DFT results

Q: What does r²SCAN+rVV10 give for Ac$_{2}$SiCl$_{2}$ (P$\bar{3}$m1)?
A: The net magnetic moment μ is 0.0 μB per atom.

Q: What does r²SCAN+rVV10 give for CdZnGa$_{3}$As$_{3}$Se$_{2}$ (Cm)?
A: The ΔH$_{f}$ is -0.5 eV/atom.